Computed values

formula, space group, functional, result
Fe2TiO5, C2, r²SCAN+U, highest magnetic moment on any atom 3.91 μB; magnetisation μ0M 0.00 T; magnetic energy difference ΔE = E_other − EFM (lowest-energy other order) -181 meV per magnetic atom
SrNdCrRuO6, P21, r²SCAN, maximal altermagnetic spin-splitting energy 0.13 eV; mean altermagnetic spin-splitting energy ⟨ΔE⟩ 0.021 eV; energy of the lowest non-altermagnetic order relative to the lowest altermagnetic order 5.8 meV per magnetic atom
La3AlC, Pm-3m, SCAN, cell volume per atom 28.2 A^3/atom
AcSbS3, P212121, r²SCAN+rVV10, ρ_calc 5.85 g/cm^3; formation energy ΔEcp relative to the most competing phases -23 meV atom⁻¹; crystal binding energy relative to isolated atoms 4.63 eV per atom